DFT results

We ran rev-vdW-DF2 on a 3-atom molybdenum nucleus on the clean monoclinic HfO2(-111) surface (lowest form found, unreacted with the surface) (remark: the same calculation in r2SCAN+rVV10 missed its lab check; a much lower form may have been missed; the flat form isn't level) and found that its E_form per atom (vs. bulk metal) is 2.82 eV and its per-atom atomization energy of the supported cluster, to free atoms and the bare surface is 3.94 eV. When B on S's site in 2H-WS2 (P63/mmc) (in the growth that favours it most, with chemical potentials relative to the elements of -0.2 eV for B and -1.02 eV for S) is calculated with r²SCAN+rVV10 with HSE06 band edges (remark: not checked against measurements), the formation energy at the VBM for charge state -1 is 3.66 eV and the formation energy (E_F = E_g/2) is 2.87 eV. When C6* (chain) → CCCCC* + C* on Mo(321) (chain-C6: a chain of bare carbon atoms) is calculated with RPBE//rev-vdW-DF2 (remark: not checked against measurements), the reaction energy relative to isolated adsorbed species, without coadsorbate interactions is -0.31 eV. We ran PBEsol on r²SCAN+rVV10 geometries on the Ti-site Mn dopant at a head-to-tail 90° domain wall on the (101) plane of tetragonal PbTiO3 (charge 0, defect at (0.5, 0.5, 0.5) of the non-polar parent's cell, one defect per 89 Å² of wall) (remark: not checked against measurements) and found that its E_b to the domain wall (positive if attractive) is 0.075 eV and its absolute energy difference between the two domains is 0.002 eV. When the C2H5 + O → C2H4 + OH reaction with all species adsorbed on Ir(211) is calculated with harmonic transition-state theory on optB88-vdW//rev-vdW-DF2 (remark: the same calculation in rev-vdW-DF2 missed its lab check on barriers), the log10 of the forward rate constant in s⁻¹ at 200 °C, per site at unit coverages is -2.1, the log10 of the forward rate constant in s⁻¹ at 300 °C, per site at unit coverages is 0.5, the log10 of the forward rate constant in s⁻¹ at 400 °C, per site at unit coverages is 2.3 and the 300 °C reverse rate constant per site at unit coverages, log10(k/s⁻¹) is -2.7. When Ce-doped antipolar orthorhombic Pbca Hf0.25Zr0.75O2 with 6.25% of the cation sites occupied by Ce (stress-free, one quasi-random Zr23Hf7Ce2O64 cell) is calculated with r²SCAN+rVV10, the pseudocubic lattice parameter, shortest axis is 5.052 Å, the second-longest pseudocubic lattice parameter is 5.102 Å and the maximum pseudocubic lattice parameter is 5.268 Å. We ran r²SCAN + a Boltzmann size-effect model on FeB-type TiB ((101) top surface, current along [010], single crystal with fully diffuse surfaces) (remark: not checked against measurements; its bulk resistivity comes from a calculation that missed its lab check) and found that its resistivity of a 5 nm wide square wire at 295 K is 17.5 μΩ-cm, its resistivity of a 10 nm wide square wire at 295 K is 13.4 μΩ-cm and its resistivity of a 20 nm wide square wire at 295 K is 11.3 μΩ-cm. We ran r²SCAN+rVV10 on P42/nmc tetragonal HfO2, Er on 12.5% of cation sites, compensating O vacancies on 3.12% of O sites (stress-free, one quasi-random Hf28Er4O62 cell) (remark: not checked against measurements; the tetragonal cell is distorted, and is tetragonal only on average) and found that its direction-averaged optical permittivity is 4.65. We ran DFT (r2SCAN) on an O atom (neighbours Zn at 2.01 Å (which has 4 O), In at 2.14 Å (5 O), In at 2.14 Å (5 O), In at 2.37 Å (5 O)) in non-crystalline In–Ga–Zn oxide with [In]:[Ga]:[Zn] = 2:1:3 (defect-free, quenched sample 2) (remark: not checked against measurements; a learned potential made the glass) and found that its O 1s BE shift (initial state only) vs. mean O BE of the defect-free film is 0.16 eV. We ran DFT (r2SCAN) on C on Ge's site next to interstitial H in diamond-cubic Ge (Fd-3m) (at the measured lattice, charge -1, C3v symmetry, atom: the defect's C, with 1 H and 3 Ge as neighbours) and found that its on-site IFC along the stiffest principal axis (rest of the lattice fixed) is 33.4 eV/Å², its on-site IFC (intermediate axis, other atoms fixed) is 14.9 eV/Å² and its minimum principal value of the onsite force-constant tensor Φ_ii (all other atoms clamped) is 14.9 eV/Å². We ran r²SCAN+SOC + Boltzmann transport with a constant relaxation time on SnPdLu (No. 189) (r2SCAN structure) (remark: the same calculation in r2SCAN missed its lab check on Hall coefficients for a constant mean free path; so anisotropic that a polycrystal's value can lie far from the mean) and found that its normal Hall coefficient at 295 K (low field along a, negative for n-type conduction) is 0.997 ×10⁻¹⁰ m³/C, its low-field ordinary R_H (295 K, H ∥ c) is 31.4 ×10⁻¹⁰ m³/C and its ordinary ⟨R_H⟩ (295 K, B → 0, orientation average) is 11.1 ×10⁻¹⁰ m³/C. When wurtzite Al0.75Sc0.25N with Ga on 16.7% of the cation sites ((0001) film at -1% biaxial strain, one quasi-random Al28Sc12Ga8N48 cell, single domain) is calculated with r²SCAN+rVV10 (remark: this method missed its lab check), the d33,eff of a clamped film along the film normal is 6.09 pm/V. We ran DFT (r2SCAN) on Mg_Al–H_i in alpha-Al2O3 (No. 167) (charge 0, atom: O with 3 Al at 1.81 to 1.93 Å and 1 Mg at 1.87 Å, 1.9 Å from the defect) and found that its net Bader charge on O in the ground state is -1.65 e and its O Bader charge variation ΔQ with respect to the perfect lattice is 0.02 e. We ran r²SCAN+rVV10 on SOCl2 on Si(100)-(2×1) with each dimer atom capped by a single Cl (coverage 0.85 per nm², intact) (remark: not checked against measurements; at best metastable, as a reacted form is lower in r2SCAN+rVV10) and found that its adsorbate binding energy E_b (more negative = stronger binding) is -0.30 eV. We ran PBEsol on rescaled r²SCAN geometries on a free-standing 1.11 nm thick (100) film of W (Im-3m) (7 atomic layers) (remark: the relaxation wasn't fully converged; functionals differ widely on its moments) and found that its largest local magnetic moment on any atom is 0.00 μB. We ran rev-vdW-DF2//r²SCAN+rVV10 on the reaction Si-H* + SiMe3(NMe2) → Si-NMe2* + SiHMe3 (SiMe3(NMe2) = (dimethylamino)trimethylsilane) on 4H-SiC(0001) surface with each outermost Si atom capped by a single H (0.98 nm² cell) (remark: not checked against measurements; on the hexagonally stacked one of this polytype's two terraces) and found that its reaction energy from the separated reactants to the adsorbed products is 0.05 eV, its ΔE, separated reactants → separated products is 0.36 eV and its byproduct desorption energy, E_des is 0.31 eV.